Calculated properties

- LiGeSeS [P-1, triclinic]: DD-RSH-CAM with spin-orbit coupling computed electronic band gap 2.9 eV
- CoGa3(BO3)4 [R-3, rhombohedral]: HSE computed electronic band gap 4.4 eV
- K4Li3Tl2Ga3F18 [P-3m1, trigonal]: DD-r²SCANH with spin-orbit coupling computed electronic band gap 8.6 eV
- K16Mo7O29 [Pm, monoclinic]: HSE computed electronic band gap 2.2 eV
- Sc6S7 [R-3, rhombohedral]: r²SCAN+rVV10 computed electronic band gap 0.0 eV
- CuHgSiPS2 [C2/m]: HSE computed electronic band gap 0.8 eV
- Lu5CdSc5SiO18 [Pc, monoclinic]: r²SCAN0 computed electronic band gap 6.0 eV
- Ga3Al2O6(AsO4) [R-3]: G0W0 with spin-orbit coupling computed electronic band gap 4.8 eV
- Y3Sc7O14 [Cm, monoclinic]: GGA-PBEsol computed electronic band gap 0.0 eV
- SrN2 [I4/mmm, tetragonal]: r²SCAN+rVV10 computed electronic band gap 0.0 eV
- Re5C2N2 [P63mc], no spin: r²SCAN computed electronic band gap 0.0 eV
- Sc4Os7Ge6 [Im-3m, cubic]: r²SCAN computed electronic band gap 0.0 eV
- Bi2HgO4 [P2_1/c, monoclinic]: HSE computed electronic band gap 2.9 eV
- TaMoTe3I [Pmna, orthorhombic]: HSE computed electronic band gap 1.0 eV
- Cu2SiTe3 [Cc]: HSE computed electronic band gap 0.9 eV
- Co2MnSc6O12 [I4_1/amd, tetragonal]: r²SCAN+U+rVV10 computed electronic band gap 3.4 eV